Calculated properties

According to HSE06 on r²SCAN geometries, an In atom (bonded to 6 O; 3.63 Å from the defect) at interstitial H (charge +1; as a hydroxyl; nearest metals Zn at 2.3 Å, In at 2.5 Å, In at 2.6 Å, Ga at 2.8 Å and Zn at 3.0 Å) in glassy InGaZnO<sub>4</sub> (remark: such values missed their lab check, which had only other elements; a learned potential made the glass) has a quadrupole coupling C_Q of ¹¹⁵In of 123 MHz.